Computed values

[r2SCAN+rVV10] NaPb2Sn in P4/mmm: net magnetic moment μ = 0.00 μB per atom
[r2SCAN+rVV10] triclinic BeCO3 in P1, no. 1: net magnetic moment μ = 0.00 μB per atom
[r2SCAN+rVV10] hexagonal B2S3 in P-6c2, no. 188: net magnetic moment μ = 0.00 μB per atom
[r2SCAN+rVV10] stannite Ag2CdGeSe4: net magnetic moment μ = 0.00 μB per atom
[r2SCAN+rVV10] Li2AlCl5 in P-1: net magnetic moment μ = 0.00 μB per atom
[r2SCAN+rVV10] orthorhombic GaLiSn2 in Imma, no. 74: net magnetic moment μ = 0.00 μB per atom
[DFT-PBE] tetragonal BaCu2Ge2 in I4/mmm, no. 139: net magnetic moment μ = 0.00 μB per atom
[r2SCAN+rVV10] orthorhombic C2N2O in Cmc21, no. 36: net magnetic moment μ = 0.00 μB per atom
[DFT-r2SCAN] hexagonal B2H2Li5 in P-6m2, no. 187: net magnetic moment μ = 0.00 μB per atom
[DFT-r2SCAN] cubic MgNi2Si in Fm-3m, no. 225: net magnetic moment μ = 0.00 μB per atom
[DFT-r2SCAN] orthorhombic O3TiTl2 in Pnma, no. 62: net magnetic moment μ = 0.00 μB per atom
[DFT-PBEsol] CaHo3Ni4B16 in I-4m2 (remark: 4f moments left out): net magnetic moment μ = 0.00 μB per atom
[DFT-r2SCAN] ScMgSi in P-62m: net magnetic moment μ = 0.29 μB per atom
[DFT-r2SCAN] hexagonal CInNbZr in P-6m2, no. 187: net magnetic moment μ = 0.00 μB per atom
[DFT-r2SCAN] hexagonal Al3Au2CuHf3 in P-62m, no. 189: net magnetic moment μ = 0.00 μB per atom
[r2SCAN+rVV10] tetragonal BaBi2Na4Te in P4/mmm, no. 123: net magnetic moment μ = 0.00 μB per atom
[rev-vdW-DF2] orthorhombic I4PbSn in Pmm2, no. 25: net magnetic moment μ = 0.00 μB per atom
[DFT-r2SCAN] CsCl-type LuHg in Pm-3m: net magnetic moment μ = 0.00 μB per atom
[DFT-r2SCAN] tetragonal NbO4Y in I41/amd, no. 141: net magnetic moment μ = 0.00 μB per atom
[optB86b-vdW] InTeBr in P21/c: net magnetic moment μ = 0.00 μB per atom
[DFT-r2SCAN] Ti2TcRu in P4/mmm: net magnetic moment μ = 0.00 μB per atom
[DFT-r2SCAN] cubic BeHfRu2 in Fm-3m, no. 225: net magnetic moment μ = 0.00 μB per atom
[DFT-PBEsol] rhombohedral Ca3N2P2Sr3 in R32, no. 155: net magnetic moment μ = 0.00 μB per atom
[DFT-r2SCAN] hexagonal BeMgSi in P63/mmc, no. 194: net magnetic moment μ = 0.00 μB per atom